| compound | space group | system | method | remark | result |
|---|---|---|---|---|---|
| wolframite-type scandium orthotantalate | - | - | r²SCAN | - | bulk modulus 190 GPa |
| Ga₄O₃(AsO₄)₂ | P1 | - | r2SCAN+D4 | - | volume per atom 13.6 Å3/atom |
| Cu4ZnAl | Amm2 | - | r²SCAN | - | volumetric mass density 7.87 g/cm^3; energy above the convex hull of competing phases 18 meV atom⁻¹; cohesive energy Ec 3.59 eV per atom; density of states at the Fermi level 0.28 per eV per atom |
| Pd₃ZnAl₂ | Pmma | - | r²SCAN | - | magnetic moment 0.00 Bohr magnetons per atom |
| Ca₃PbSe₄ | Pm3̄m | wavelength: 980, thickness: 1000, diameter: 20, bias: 1, gap: HSE06, bands: hse06 | AMSET (on HSE06's bands) | - | electron mobility in the photodiode 664.5 cm2/V·s; μh (photodiode) 586.9 cm2/V·s |
| BSO₄F | P3 | - | r²SCAN | without LO-TO splitting | highest Γ-point phonon frequency 1409 cm⁻¹ |
| Li₃YAs₂ | P3̄m1 | (011̄3) face | r²SCAN | - | γ_surf 0.77 J/m^2 |
| NaLi₂Sn | Fm3̄m | - | r2SCAN, from the optical spectrum | - | free-carrier plasma energy 4.97 eV |
| Ba₂MgNbO₆ | Fm3̄m | - | r²SCAN | - | G 68 GPa; Young's modulus (Y) 172 GPa |
| Pt₂Al | Fm3̄m | (111) face | r²SCAN | - | work function 5.23 eV |
| RbSr₁₀PbSb₉ | Iba2 | - | r2SCAN+rVV10 | - | volumetric mass density 5.19 g/cm^3; energy above the convex hull of competing phases 5 meV atom⁻¹; cohesive energy Ec 3.44 eV per atom |
| PtGeO₄ | I4₁md | - | HSE | - | theoretical lowest direct bandgap 2.83 eV |